DFT-r2SCAN gives the V_Ta (q = 0) defect (14-fold site) in Ta3Ni2 (I4/mmm) (25 atoms per supercell) a mean outward shift of the defect site's first shell of neighbours of -0.029 Å and a largest shift of a host atom of 0.107 Å. EAM (force field) predicts that Mg5Ni (P4/mmm) (remark: doubtful: it relaxed to a cell whose proportions differ from the given one's by over 8%) has a volume of 20.8 Å³/atom. r2SCAN+SOC gives CaLa2Pt2PdSn3 (Amm2) (remark: doubtful: it includes the strain energy of another functional's geometry) a formation energy of -1.03 eV/atom. DFT-PBEsol predicts that TiCrP8 (C2) has a formation energy of -0.42 eV/atom. PET-OMAD-S (machine-learned potential) gives Ga4Al2AsSb5 (C2) a lowest optical phonon at the zone centre (negative if imaginary) of 54.35 cm⁻¹. Stillinger-Weber (force field) predicts that Cd3ZnS3Se (Cm) has a volume of 24.2 Å³/atom. r2SCAN+D3(BJ) predicts that the La_Y defect (9-fold site) in Y2I3 (C2/m) (1 of 12 replaced) has a lattice constant a of 18.65 Å, a lattice constant b of 4.099 Å, a lattice constant c of 10.94 Å, a mean distance from the doped site to its 9 nearest neighbours of 3.541 Å and a change in volume per atom of 0.711 %. DFT-PBEsol gives Fe2P-type Pd2Ge a formation energy of -0.58 eV/atom. DFT-HSE06 predicts that the Sc5ZrAu4 (101) surface (P4/mmm) (film thickness 9.8 Å) has a theoretical band gap of 0.00 eV. DFT-r2SCAN predicts that the Mn_Zn defect in B3 zinc(II) oxide (1 of 27 replaced) has a lattice constant a of 4.559 Å, a mean distance from the doped site to its 4 nearest neighbours of 2.029 Å and a change in volume per atom of 0.416 %. DFT-r2SCAN predicts that a neutral Bi-on-Te antisite in In5Bi2Te (Fmm2) (32-atom cell) has a density of states within about 0.4 eV of the Fermi level of 0.413 states/eV per atom. DD-r2SCANH gives the Ti_Cr defect in Ca2CrTaO6 (C2/m) (1 of 4 replaced) (remark: not the ground state) a largest spin moment on one atom of 2.578 μB. HSE12s gives the TiCoAl (001) surface (Cmcm) (film thickness 4.0 Å) a theoretical band gap of 0.00 eV. DFT (LDA) predicts that the (10-10) surface of NiSn3 (P63/m) (12.2 Å film) has a density of states within about 0.2 eV of the Fermi level of 0.422 states/eV per atom. r2SCAN+SOC predicts that the (100) surface of HfTiSi4 (Pmma) (9.0 Å film) (remark: doubtful: it includes the strain energy of another functional's geometry) has a surface energy of 1.61 J/m2. MS1 predicts that Hf2CN (P4/nmm) has a density of states within about 0.2 eV of the Fermi level of 0.179 states/eV per atom. BEEF-vdW gives the (101) surface of Co2Cu2Al (I4/mmm) (8.2 Å film) (remark: doubtful: it includes the strain energy of another functional's geometry) a surface energy of 1.89 J/m2. r2SCAN+D4 predicts that InGa3N2Sb2 (R3m) has a density of states within about 0.2 eV of the Fermi level of 0.192 states/eV per atom. DFT (LDA) gives the Sr4Mg3 (110) surface (I4/mmm) (film thickness 8.6 Å) a surface energy of 0.49 J/m2. PBEsol+DMFT gives the NiTi2O5 (001) surface (Cmcm) (film thickness 14.8 Å) a theoretical band gap of 2.51 eV. DFT-PBEsol predicts that the (11-20) surface plane of CrB2 (chromium diboride) (R-3m) (film thickness 4.3 Å) has a density of states within about 0.2 eV of the Fermi level of 0.572 states/eV per atom. HISS gives the (010) surface of Pb2SnS3 (Pmmn) (12.4 Å film) an ionization potential of 4.77 eV. DFT-PBEsol gives Ag3Cu2 (P4mm) a lowest optical phonon at the zone centre (negative if imaginary) of 46.08 cm⁻¹. DFT-PBEsol gives the (111) surface of SrTl3 (Pm-3m) (8.4 Å film) a work function of 3.28 eV. HISS predicts that the V_Ru (q = 0) defect in RuCu3Zn4 (P4/mmm) (32 atoms per supercell) has a density of states within about 0.4 eV of the Fermi level of 0.257 states/eV per atom. DFT-r2SCAN predicts that the TaNb2As (100) surface (I-4) (film thickness 10.3 Å) has a work function of 3.83 eV. DFT (LDA) predicts that the As_In (q = 0) defect (site 4 of 4) in In6PAs5 (R3) (relative to the pure elements, supercell of 48 atoms) (remark: doubtful: it includes the strain energy of another functional's geometry) has a formation energy of 1.62 eV. DFT-PBEsol predicts that the AcScTeO6 (11-20) surface (P312) (film thickness 5.4 Å) has an ionization potential of 6.63 eV. DFT-PBEsol predicts that the V_Ni (q = 0) defect (site 1 of 2) in Ni6CuGe (P-6m2) (24 atoms per supercell) has a mean outward shift of the defect site's first shell of neighbours of -0.026 Å and a largest shift of a host atom of 0.055 Å. DFT-PBEsol gives neutral antisite vanadium on the Au sublattice (site 2 of 5) in VPd3Au12 (P4/mmm) (relative to the pure elements, supercell of 32 atoms) a formation energy of -0.08 eV. ωB97X gives InNbO4 (P2/c) a theoretical widest gap near the Fermi level of 9.900 eV and a theoretical gap between filled and empty levels of 9.900 eV. WC gives the CuGa2AsTe2 (100) surface (I-4m2) (film thickness 4.2 Å) (remark: doubtful: it includes the strain energy of another functional's geometry) a surface energy of 0.49 J/m2.